Within r2SCAN + SOC, TlCuHfSe3 [Cmcm] (remark: The undoped crystal's own electrons and holes change the coefficient by 10 μV/K or more up to 10¹⁸ per cm³ at 600 K and up to 10¹⁹ at 900 K, and the second set's often at heavier doping and lower temperature too. Those values hang on the gap, and on giving electrons and holes the same relaxation time. r2SCAN usually makes a gap too narrow. HSE06 gives these bands a gap of 1.19 eV) is found to have a undoped conductivity over relaxation time (300 K) of 6e-06 ×10¹⁸ per Ω m s.
Bi$_3$In$_5$S$_{12}$ [C2/m] was studied in r2SCAN + SOC, where its undoped conductivity over relaxation time (third, 900 K) equals 0.00011 ×10¹⁸ per Ω m s.
K2CdPb [Cmcm] was studied in r2SCAN + SOC (remark: The undoped crystal's own electrons and holes change the coefficient by 10 μV/K or more up to 10¹⁸ per cm³ at 300 K, up to 10¹⁹ at 600 K and up to 10²⁰ at 900 K, and the second set's often at heavier doping and lower temperature too. Those values hang on the gap, and on giving electrons and holes the same relaxation time. r2SCAN usually makes a gap too narrow. HSE06 gives these bands a gap of 0.36 eV), where its undoped conductivity over relaxation time (c, 300 K) equals 0.067 ×10¹⁸ per Ω m s.
half-Heusler VCoSn [F-43m] was studied in HSE06 + SOC, where its undoped conductivity over relaxation time (600 K) equals 7.8e-05 ×10¹⁸ per Ω m s and its undoped conductivity over relaxation time (900 K) equals 0.0097 ×10¹⁸ per Ω m s.
CuInZrS3 [Cmcm] was studied in r2SCAN + SOC (remark: The undoped crystal's own electrons and holes change the coefficient by 10 μV/K or more up to 10¹⁸ per cm³ at 600 K and up to 10¹⁹ at 900 K, and the second set's often at heavier doping and lower temperature too. Those values hang on the gap, and on giving electrons and holes the same relaxation time. r2SCAN usually makes a gap too narrow. HSE06 gives these bands a gap of 1.14 eV), where its undoped conductivity over relaxation time (300 K) equals 3.5e-06 ×10¹⁸ per Ω m s.
Within r2SCAN + SOC, Ag3SnP7 [P21/m] (remark: The undoped crystal's own electrons and holes change the coefficient by 10 μV/K or more up to 10¹⁸ per cm³ at 600 K and up to 10¹⁹ at 900 K, and the second set's often at heavier doping and lower temperature too. Those values hang on the gap, and on giving electrons and holes the same relaxation time. r2SCAN usually makes a gap too narrow. HSE06 gives these bands a gap of 1.09 eV) is found to have a undoped conductivity over relaxation time (third, 300 K) of 1.4e-06 ×10¹⁸ per Ω m s.
Ag3VSe2S2 [Cmm2] was studied in HSE06 + SOC (remark: The electrons are so heavy that they may hop rather than move in bands, which the calculation assumes), where its undoped conductivity over relaxation time (a, 900 K) equals 0.0011 ×10¹⁸ per Ω m s, its undoped conductivity over relaxation time (b, 900 K) equals 0.0012 ×10¹⁸ per Ω m s and its undoped conductivity over relaxation time (c, 900 K) equals 0.0010 ×10¹⁸ per Ω m s.
Within r2SCAN + SOC, BiInO$_3$ [Pcca] is found to have a undoped conductivity over relaxation time (a, 900 K) of 0.00027 ×10¹⁸ per Ω m s, a undoped conductivity over relaxation time (b, 900 K) of 0.00020 ×10¹⁸ per Ω m s and a undoped conductivity over relaxation time (c, 900 K) of 0.00020 ×10¹⁸ per Ω m s.
FeAs$_4$ [C2/m] was studied in HSE06 + SOC, where its undoped conductivity over relaxation time (third, 300 K) equals 2e-06 ×10¹⁸ per Ω m s, its undoped conductivity over relaxation time (third, 600 K) equals 0.0037 ×10¹⁸ per Ω m s and its undoped conductivity over relaxation time (third, 900 K) equals 0.060 ×10¹⁸ per Ω m s.
Within r2SCAN + SOC, příbramite (CuSbSe$_2$) [Pnma] (remark: The undoped crystal's own electrons and holes change the coefficient by 10 μV/K or more up to 10¹⁸ per cm³ at 600 K and up to 10²⁰ at 900 K, and the second set's often at heavier doping and lower temperature too. Those values, of which some even have their sign reversed, hang on the gap, and on giving electrons and holes the same relaxation time. r2SCAN usually makes a gap too narrow) is found to have a undoped conductivity over relaxation time (a, 300 K) of 1.1e-05 ×10¹⁸ per Ω m s, a undoped conductivity over relaxation time (b, 300 K) of 1e-05 ×10¹⁸ per Ω m s and a undoped conductivity over relaxation time (c, 300 K) of 5.2e-06 ×10¹⁸ per Ω m s.
AgIn$_5$Se$_4$S$_4$ [P$\bar{4}$2m] was studied in HSE06 + SOC, where its undoped conductivity over relaxation time (600 K) equals 7.3e-05 ×10¹⁸ per Ω m s.
Within HSE06 + SOC, alpha-SnS is found to have a undoped conductivity over relaxation time (a, 300 K) of 4.8e-06 ×10¹⁸ per Ω m s and a undoped conductivity over relaxation time (b, 300 K) of 5.7e-06 ×10¹⁸ per Ω m s.
Within r2SCAN + SOC, BaAgBiSe$_3$ [P2$_1$/m] (remark: The undoped crystal's own electrons and holes change the coefficient by 10 μV/K or more up to 10¹⁸ per cm³ at 600 K and up to 10¹⁹ at 900 K, and the second set's often at heavier doping and lower temperature too. Those values, of which some even have their sign reversed, hang on the gap, and on giving electrons and holes the same relaxation time. r2SCAN usually makes a gap too narrow. HSE06 gives these bands a gap of 1.00 eV) is found to have a undoped conductivity over relaxation time (third, 300 K) of 6.7e-07 ×10¹⁸ per Ω m s.
Within HSE06 + SOC, FeTa$_2$S$_6$ [Cm] is found to have a undoped conductivity over relaxation time (best conducting, 900 K) of 0.00036 ×10¹⁸ per Ω m s, a undoped conductivity over relaxation time (second, 900 K) of 0.00033 ×10¹⁸ per Ω m s and a undoped conductivity over relaxation time (third, 900 K) of 4.5e-05 ×10¹⁸ per Ω m s.
Within HSE06 + SOC, Cu$_3$GaAl$_2$Se$_6$ [C2] is found to have a undoped conductivity over relaxation time (900 K) of 4.1e-05 ×10¹⁸ per Ω m s.
Ag$_2$CdSnS$_4$ [Pm] was studied in HSE06 + SOC, where its undoped conductivity over relaxation time (best conducting, 300 K) equals 0.00057 ×10¹⁸ per Ω m s, its undoped conductivity over relaxation time (best conducting, 600 K) equals 0.092 ×10¹⁸ per Ω m s, its undoped conductivity over relaxation time (best conducting, 900 K) equals 0.65 ×10¹⁸ per Ω m s, its undoped conductivity over relaxation time (second, 300 K) equals 0.00033 ×10¹⁸ per Ω m s, its undoped conductivity over relaxation time (second, 600 K) equals 0.055 ×10¹⁸ per Ω m s and its undoped conductivity over relaxation time (second, 900 K) equals 0.36 ×10¹⁸ per Ω m s.
Within r2SCAN + SOC, Zn2InGaO5 [P63/mmc] is found to have a undoped conductivity over relaxation time (900 K) of 0.00016 ×10¹⁸ per Ω m s.
Fe(C4H4N8)(SCN)2·2H2O [P-1] was studied in r2SCAN + SOC (remark: The undoped crystal's own electrons and holes change the coefficient by 10 μV/K or more up to 10¹⁹ per cm³ at 600 K and up to 10²⁰ at 900 K, and the second set's often at heavier doping and lower temperature too. Those values hang on the gap, and on giving electrons and holes the same relaxation time. r2SCAN usually makes a gap too narrow; The holes are so heavy that they may hop rather than move in bands, which the calculation assumes), where its undoped conductivity over relaxation time (third, 300 K) equals 4.4e-06 ×10¹⁸ per Ω m s.
Pt4SeS3 [P-4m2] was studied in HSE06 + SOC, where its undoped conductivity over relaxation time (600 K) equals 7.3e-06 ×10¹⁸ per Ω m s.
Ba$_3$Te$_2$S [P$\bar{3}$m1] was studied in HSE06 + SOC, where its undoped conductivity over relaxation time (a, 900 K) equals 2.5e-05 ×10¹⁸ per Ω m s and its undoped conductivity over relaxation time (c, 900 K) equals 1.9e-05 ×10¹⁸ per Ω m s.
Within HSE06 + SOC, BiAsSe3 [P21/m] is found to have a undoped conductivity over relaxation time (best conducting, 300 K) of 1.1e-05 ×10¹⁸ per Ω m s, a undoped conductivity over relaxation time (second, 300 K) of 3.7e-06 ×10¹⁸ per Ω m s and a undoped conductivity over relaxation time (third, 300 K) of 1.8e-06 ×10¹⁸ per Ω m s.
Within HSE06 + SOC, PbZrS$_3$ [Pnma] is found to have a undoped conductivity over relaxation time (a, 900 K) of 4.3e-05 ×10¹⁸ per Ω m s, a undoped conductivity over relaxation time (b, 900 K) of 8.9e-05 ×10¹⁸ per Ω m s and a undoped conductivity over relaxation time (c, 900 K) of 1e-05 ×10¹⁸ per Ω m s.
Within HSE06 + SOC, tetragonal BiOI is found to have a undoped conductivity over relaxation time (a, 900 K) of 0.00022 ×10¹⁸ per Ω m s and a undoped conductivity over relaxation time (c, 900 K) of 1e-05 ×10¹⁸ per Ω m s.
Ba$_3$Bi$_2$O$_6$ [I4/mmm] was studied in r2SCAN + SOC (remark: The undoped crystal's own electrons and holes change the coefficient by 10 μV/K or more up to 10¹⁸ per cm³ at 600 K and up to 10¹⁹ at 900 K, and the second set's often at heavier doping and lower temperature too. Those values hang on the gap, and on giving electrons and holes the same relaxation time. r2SCAN usually makes a gap too narrow. HSE06 gives these bands a gap of 1.00 eV), where its undoped conductivity over relaxation time (300 K) equals 1.6e-05 ×10¹⁸ per Ω m s.